Computed values

| crystal | functional | remark | energy difference E(surface bonds broken) − E(lowest intact form) [eV] |
|---|---|---|---|
| a 2-atom W cluster on a free monolayer of MoS2, with one top S in 16 missing | r2SCAN+rVV10 | this method missed its lab check; reactions weren't searched for, so a lower one may exist | -0.86 |
| Sn5/H-Si(111), with one H on every top Si atom | r2SCAN+rVV10 | this method missed its lab check; reactions weren't searched for, so a lower one may exist | -0.40 |
| Ir 5-atom cluster on α-cristobalite SiO2(101) with 4.9 F per square nanometre | r2SCAN+rVV10 | this method missed its lab check; reactions weren't searched for, so a lower one may exist | 0.03 |
| 2-atom Ni nanocluster on Ru(0001) with O occupying 25% of the hcp hollows in a (2×2) superstructure | r2SCAN+rVV10 | the slab's magnetism may be an artefact; this method missed its lab check; reactions weren't searched for, so a lower one may exist | 0.08 |
| a 4-atom Ru cluster on θ-TaN(0001), with a full layer of NH in the places of the next N | PBEsol | an idealized termination; the same calculation in r2SCAN+rVV10 missed its lab check; reactions weren't searched for, so a lower one may exist | -0.77 |
| Pt 3-atom cluster supported on TiN(111) with a complete O layer occupying the next layer of N sites | r2SCAN+rVV10 | an idealized termination; this method missed its lab check; reactions weren't searched for, so a lower one may exist | -1.16 |